DFT results

W4Se5Te3 [P3m1, #156], As at the Te position (As_Te) (site 2 of 3), 1 of 9 replaced; PBE+D3(BJ) (remark: doubtful); net spin magnetization integrated over the cell: 0.243 Bohr magnetons; largest local spin magnetic moment μ_spin: 0.032 Bohr magnetons
PtInGa [F-43m], (110) surface, 11.1 Å film; PBEsol; workfunction: 4.45 eV
Ga3P2As(11-20) [P3m1, #156], d_slab = 3.9 Å; PBE; VBM depth below vacuum: 5.46 eV
magnesium cadmium zinc oxide (Mg2CdZn2O5) [R3m, #160], Mn at the Zn position (Mn_Zn) (site 1 of 2), x_Mn = 25%; PBE; cell length a: 3.329 Å; c: 41.41 Å; mean dopant-site bond length (CN = 4): 2.021 Å; volume change per atom: 0.771 %
indium gallium aluminum antimonide (In2GaAl2Sb5) [Imm2, #44], (100)-oriented surface, d_slab = 6.8 Å; PBEsol; electron affinity: 4.44 eV
In4AsP3 [P-43m, #215], neutral antisite In on the As sublattice (In_As), 32 atoms per supercell, pure elements as reference; PBEsol (remark: doubtful); defect formation enthalpy ΔH_f: 2.56 eV
indium gallium arsenide (InGa3As4) [Amm2, #38]; PBEsol; theoretical band gap: 0.00 eV [experiment: In0.25Ga0.75As (alloy, F-43m): band gap 1.18 eV (film, strained on GaAs, optical measurement)]
iron cobalt boride (FeCoB) [Ima2, #46], (010)-oriented surface, d_slab = 5.0 Å; PBEsol; electronic DOS in a window of about ±0.2 eV centered on the Fermi energy: 0.915 states/eV per atom; spin polarization around the Fermi energy: -39.97 %; largest local spin magnetic moment μ_spin: 2.560 Bohr magnetons
trigonal tellurium [P3_121, #152]; PBE+D3(BJ) (remark: doubtful: the gap is so narrow that the bands may be crossed or inverted); theoretical lowest direct band-gap energy E_dir: 0.139 eV [experiment: band gap 0.33 eV (hexagonal)]
cinnabar-type cadmium telluride(10-10), d_slab = 5.2 Å; PBEsol; VBM depth below vacuum: 5.37 eV [experiment: CdTe (phase not stated): ionisation energy 5.78 eV (p-type, quoted as hole affinity)]
titanium tin selenide (TiSn2Se6) [P-3m1, #164], In at the Sn position (In_Sn), x_In = 12.5%; r²SCAN+rVV10 (remark: doubtful: the moment doesn't fit the electron count, so bands are partly filled on this k-mesh); net spin magnetization integrated over the cell: 0.785 Bohr magnetons; largest local spin magnetic moment μ_spin: 0.093 Bohr magnetons
β-brass (CuZn), (110)-oriented surface, d_slab = 12.3 Å; MS2; workfunction: 4.75 eV
YCl3 (yttrium chloride) [C2/m, #12], sheet, 1 ML; LDA; VBM depth below vacuum: 8.43 eV
hexagonal diamond tin(0001) [P6_3/mmc, #194], film thickness: 3.9 Å, termination: H; PBE; slab thickness between the outermost non-H nuclei: 0.836 Å; shortest distance between non-H atoms: 2.835 Å
yttrium scandium indium nitride (YSc3InN5) [Cm, #8]; LDA; effective mass of electrons: 0.37 m_0
hafnium tantalum carbide (Hf2Ta3C5) [Immm, #71]; PBEsol; volume per atom: 11.4 Å³ per atom
tantalum niobium nitride (TaNbN) [P31m, #157], neutral Ta vacancy (V_Ta), 27 atoms per supercell; WC; electronic DOS in a window of about ±0.4 eV centered on the Fermi energy: 0.390 states/eV per atom
intermetallic Zn2Al3 [P-1, #2]; PBE; volume per atom: 16.2 Å³ per atom
GeHfSn2Si2N8 [Pm, #6]; PET-OMat-S (machine-learned potential); K_0: 157 GPa
zirconium titanium silicide (ZrTi3Si4) [Pm, #6]; optB88-vdW; electronic DOS in a window of about ±0.4 eV centered on the Fermi energy: 0.416 states/eV per atom
GeSiO4 [Cmmm], (100) surface, 6.1 Å film; r2SCAN; electron affinity: 4.57 eV
spinel ZnGa2O4 [Fd-3m], Cu substituting for Zn, 1 in 4; SevenNet-l3i5 (machine-learned potential); substitution energy: 2.69 eV
magnesium cadmium sulfide (MgCdS2) [P3m1, #156], (11-20)-oriented surface, d_slab = 8.2 Å; HSE06; electron affinity: 3.53 eV
Li2PdPt2SN8 [C2/m, #12]; r2SCAN; electronic DOS in a window of about ±0.4 eV centered on the Fermi energy: 0.534 states/eV per atom; E_mix (ref. Li2Pd3SN8 and Li2Pt3SN8, both R-3m): -7.868 meV/atom
Nb2AsP(010) [Pc, #7], d_slab = 14.3 Å; r2SCAN; VBM depth below vacuum: 4.02 eV
2H-SnS2 [P-3m1], sheet, 2 layers; r²SCAN+D3(BJ); VBM depth below vacuum: 7.07 eV [experiment: SnS2 (P-3m1): ionisation energy 6.44 eV (single crystal, 300 K, slight surface contamination, possible band bending, XPS)]
Al5PAs3Sb [Cm], neutral As vacancy (site 1 of 3), 30-atom cell; PBE; theoretical occupied-unoccupied gap: 0.000 eV
galena (PbS) [Fm-3m], (001) surface, 17.7 Å film; revPBE (remark: doubtful: it includes the strain energy of another functional's geometry); surface energy: 0.06 J/m2
gallium aluminum nitride (GaAlN2) [R-3m, #166]; HSE06@PBE; theoretical lowest direct band-gap energy E_dir: 3.897 eV
FeVN2Cl2 [P-6m2]; PBE; electronic DOS in a window of about ±0.4 eV centered on the Fermi energy: 0.369 states/eV per atom; spin polarization around the Fermi energy: 7.54 %; largest local spin magnetic moment μ_spin: 3.408 Bohr magnetons
Al3PAs2 [P3m1, #156], neutral P vacancy (V_P), 24 atoms per supercell; revPBE+D3(BJ) (remark: doubtful: the moment doesn't fit the electron count, so bands are partly filled on this k-mesh); net spin magnetization integrated over the cell: 0.778 Bohr magnetons; largest local spin magnetic moment μ_spin: 0.050 Bohr magnetons
GeSnO4 [P21/c], (001) surface, 5.1 Å film; PBE+D3 (remark: doubtful: it includes the strain energy of another functional's geometry); surface energy: 1.45 J/m2